Simulation summary

| Formula | System | Method | Remark | log10(uptake rate on bare Ge / uptake rate on SiO₂) at 400 °C (lower bound) | log10(uptake rate on bare Ge / uptake rate on SiO₂) at 500 °C (lower bound) | log10(uptake rate on bare Ge / uptake rate on SiO₂) at 600 °C (lower bound) | Upper limit of the log10 uptake rate ratio, bare Ge vs. SiO₂, at 400 °C | Upper limit of the log10 uptake rate ratio, bare Ge vs. SiO₂, at 500 °C | Upper limit of the log10 uptake rate ratio, bare Ge vs. SiO₂, at 600 °C |
|---|---|---|---|---|---|---|---|---|---|
| bare Ge(100), with buckled dimers (p(2×2)) versus amorphous SiO2 with 4.1 OH per nm² | initial uptake of SiHCl3 with no inhibitor, precursor at 10 Pa | transition-state theory on optB88-vdW//r2SCAN+rVV10 (no better than guessing on published processes) | r2SCAN+rVV10 missed its lab check on sticking probabilities; first steps on ideal surfaces, not a film's selectivity; one patch of a glass that a learned potential made; the limits are for a further step that takes 1 s or no time; the slab has a lower form; this approach missed its lab check on selectivity | 1.1 | -0.4 | -1.5 | 2.6 | 2.5 | 2.4 |